r2SCAN+rVV10 gives AlCMg (R3̄m, No. 166) an electrons per atom (filled shells, Al 3p) of 1.8, an electrons per atom (filled shells, C 2p) of 4.0 and a band centre from the Fermi level (filled shells, C 2p) of -4.06 eV. r2SCAN meta-GGA predicts that Ge₂LaPdZn (I4̄m2, No. 119) has an electrons per atom (filled shells, La 5d) of 2.2, a band centre from the Fermi level (filled shells, La 5d) of -2.65 eV, an electrons per atom (filled shells, La 4f) of 0.2, a band centre from the Fermi level (filled shells, La 4f) of -1.92 eV, an electrons per atom (filled shells, Pd 4d) of 9.3 and a band centre from the Fermi level (filled shells, Pd 4d) of -3.43 eV. r2SCAN+rVV10 predicts that BiGa₂Te₄ (I4/m, No. 87) has an electrons per atom (filled shells, Bi 6s) of 2.0, a band centre from the valence band top (filled shells, Bi 6s) of -10.33 eV, an electrons per atom (filled shells, Bi 6p) of 2.7, a band centre from the valence band top (filled shells, Bi 6p) of -2.19 eV, an electrons per atom (filled shells, Ga 4s) of 1.2 and a band centre from the valence band top (filled shells, Ga 4s) of -6.61 eV. r2SCAN meta-GGA predicts that AgCs₃Pb₄ (Pmmn, No. 59) has an electrons per atom (filled shells, Pb 6p) of 2.8 and a band centre from the valence band top (filled shells, Pb 6p) of -1.31 eV. r2SCAN meta-GGA gives Mg₃NP (P2₁/m, No. 11) an electrons per atom (filled shells, P 3p) of 5.1, a band centre from the valence band top (filled shells, P 3p) of -1.75 eV, an electrons per atom (filled shells, N 2p) of 5.1 and a band centre from the valence band top (filled shells, N 2p) of -1.57 eV. r2SCAN meta-GGA gives ErMoNaO₈W (I4̄, No. 82) an electrons per atom (filled shells, Er 5d) of 1.1, a band centre from the valence band top (filled shells, Er 5d) of -3.15 eV, an electrons per atom (filled shells, W 5d) of 3.1, a band centre from the valence band top (filled shells, W 5d) of -3.83 eV, an electrons per atom (filled shells, Mo 4d) of 3.4 and a band centre from the valence band top (filled shells, Mo 4d) of -3.96 eV. r2SCAN+U gives Sr3CrSb2O9 (P-3m1) an electrons per atom (filled shells, Cr 3d) of 4.1, a band centre from the Fermi level (filled shells, Cr 3d) of -3.92 eV, an electrons per atom (filled shells, Sb 5s) of 0.8, a band centre from the Fermi level (filled shells, Sb 5s) of -9.61 eV, an electrons per atom (filled shells, Sb 5p) of 1.1 and a band centre from the Fermi level (filled shells, Sb 5p) of -7.72 eV. r2SCAN meta-GGA gives Ga₃Pd₄Y₂ (Cmce, No. 64) an electrons per atom (filled shells, Y 4d) of 1.9, a band centre from the Fermi level (filled shells, Y 4d) of -2.69 eV, an electrons per atom (filled shells, Pd 4d) of 9.3, a band centre from the Fermi level (filled shells, Pd 4d) of -3.60 eV, an electrons per atom (filled shells, Ga 4s) of 1.1 and a band centre from the Fermi level (filled shells, Ga 4s) of -6.98 eV. r2SCAN+rVV10 predicts that Tl2Hg3Br8 (C2/m) has an electrons per atom (filled shells, Tl 6s) of 2.0, a band centre from the valence band top (filled shells, Tl 6s) of -3.34 eV, an electrons per atom (filled shells, Tl 6p) of 0.8, an electrons per atom (filled shells, Hg 5d) of 9.9, a band centre from the valence band top (filled shells, Hg 5d) of -5.84 eV and an electrons per atom (filled shells, Br 4p) of 5.5. r2SCAN meta-GGA predicts that EuCuSF (P4/nmm) has an electrons per atom (filled shells, S 3p) of 4.8, a band centre from the valence band top (filled shells, S 3p) of -5.37 eV, an electrons per atom (filled shells, F 2p) of 5.5 and a band centre from the valence band top (filled shells, F 2p) of -7.51 eV. r2SCAN meta-GGA predicts that BeGaAlSe4 (I-4) has an electrons per atom (filled shells, Ga 4s) of 1.0, a band centre from the valence band top (filled shells, Ga 4s) of -6.77 eV, an electrons per atom (filled shells, Ga 4p) of 1.7, an electrons per atom (filled shells, Al 3p) of 1.6, an electrons per atom (filled shells, Se 4p) of 4.5 and a band centre from the valence band top (filled shells, Se 4p) of -2.33 eV. r2SCAN+rVV10 predicts that C₁₁H₅AuCl₂F₅N (P1̄, No. 2) has an electrons per atom (filled shells, N 2p) of 3.6, a band centre from the valence band top (filled shells, N 2p) of -4.98 eV, an electrons per atom (filled shells, H 1s) of 0.7, a band centre from the valence band top (filled shells, H 1s) of -5.79 eV, an electrons per atom (filled shells, Au 5d) of 9.0 and a band centre from the valence band top (filled shells, Au 5d) of -3.60 eV. r2SCAN meta-GGA gives InLa₂Pd₂ (P4/mbm, No. 127) an electrons per atom (filled shells, La 5d) of 2.1, a band centre from the Fermi level (filled shells, La 5d) of -2.28 eV, an electrons per atom (filled shells, La 4f) of 0.2, a band centre from the Fermi level (filled shells, La 4f) of -2.03 eV, an electrons per atom (filled shells, Pd 4d) of 9.2 and a band centre from the Fermi level (filled shells, Pd 4d) of -3.30 eV. r2SCAN meta-GGA gives LiS₅Y₄ (I4/m, No. 87) an electrons per atom (filled shells, Y 4d) of 2.1, an electrons per atom (filled shells, S 3p) of 4.7 and a band centre from the Fermi level (filled shells, S 3p) of -5.13 eV. r2SCAN meta-GGA gives As₂BaO₈Sc (C2/m, No. 12) an electrons per atom (filled shells, Ba 5p) of 5.9, a band centre from the Fermi level (filled shells, Ba 5p) of -9.89 eV, an electrons per atom (filled shells, Sc 3d) of 1.1, a band centre from the Fermi level (filled shells, Sc 3d) of -2.79 eV, an electrons per atom (filled shells, As 4s) of 0.5 and a band centre from the Fermi level (filled shells, As 4s) of -7.70 eV. r2SCAN meta-GGA gives Al₂Ni₅Ti (I4/mmm, No. 139) an electrons per atom (filled shells, Ti 3d) of 2.9, a band centre from the Fermi level (filled shells, Ti 3d) of -2.76 eV, an electrons per atom (filled shells, Ni 3d) of 8.9, a band centre from the Fermi level (filled shells, Ni 3d) of -2.34 eV, an electrons per atom (filled shells, Al 3p) of 2.5 and a band centre from the Fermi level (filled shells, Al 3p) of -4.64 eV. r2SCAN meta-GGA gives AsRh₃Y (I4mm, No. 107) an electrons per atom (filled shells, Y 4d) of 1.9, a band centre from the Fermi level (filled shells, Y 4d) of -2.51 eV, an electrons per atom (filled shells, Rh 4d) of 8.3, a band centre from the Fermi level (filled shells, Rh 4d) of -2.44 eV, an electrons per atom (filled shells, As 4s) of 1.5 and a band centre from the Fermi level (filled shells, As 4s) of -12.39 eV. r2SCAN meta-GGA gives LaOs4Sb12 (Im-3) an electrons per atom (filled shells, Sb 5s) of 1.6, a band centre from the Fermi level (filled shells, Sb 5s) of -9.06 eV, an electrons per atom (filled shells, Sb 5p) of 3.2 and a band centre from the Fermi level (filled shells, Sb 5p) of -2.84 eV. r2SCAN meta-GGA gives Al₈GaPd₂ (C2/m, No. 12) an electrons per atom (filled shells, Pd 4d) of 9.3, a band centre from the Fermi level (filled shells, Pd 4d) of -4.79 eV, an electrons per atom (filled shells, Ga 4s) of 1.1, a band centre from the Fermi level (filled shells, Ga 4s) of -6.46 eV, an electrons per atom (filled shells, Ga 4p) of 2.2 and a band centre from the Fermi level (filled shells, Ga 4p) of -4.40 eV. r2SCAN meta-GGA gives IrO₆TiY (C2/c, No. 15) an electrons per atom (filled shells, O 2p) of 4.9 and a band centre from the valence band top (filled shells, O 2p) of -3.67 eV. r2SCAN+rVV10 predicts that Ba₂GeS₄ (Pnma, No. 62) has an electrons per atom (filled shells, Ba 5p) of 6.0, a band centre from the valence band top (filled shells, Ba 5p) of -12.11 eV, an electrons per atom (filled shells, Ge 4s) of 1.1, a band centre from the valence band top (filled shells, Ge 4s) of -10.11 eV, an electrons per atom (filled shells, Ge 4p) of 2.3 and an electrons per atom (filled shells, S 3p) of 5.0. r2SCAN meta-GGA gives NbNiB2 (Pnma) an electrons per atom (filled shells, Nb 4d) of 4.1, a band centre from the Fermi level (filled shells, Nb 4d) of -3.63 eV, an electrons per atom (filled shells, Ni 3d) of 8.7, a band centre from the Fermi level (filled shells, Ni 3d) of -2.72 eV, an electrons per atom (filled shells, B 2p) of 2.6 and a band centre from the Fermi level (filled shells, B 2p) of -4.91 eV. r2SCAN+rVV10 predicts that boyleite (ZnSO₄·4H₂O) has an electrons per atom (filled shells, O 2p) of 5.0 and a band centre from the valence band top (filled shells, O 2p) of -3.24 eV. r2SCAN meta-GGA predicts that Ba₂Ga₄Pt₃Rh (P4̄m2, No. 115) has an electrons per atom (filled shells, Ba 5p) of 5.9, a band centre from the Fermi level (filled shells, Ba 5p) of -13.26 eV, an electrons per atom (filled shells, Rh 4d) of 8.5, a band centre from the Fermi level (filled shells, Rh 4d) of -2.30 eV, an electrons per atom (filled shells, Pt 5d) of 9.1 and a band centre from the Fermi level (filled shells, Pt 5d) of -3.45 eV.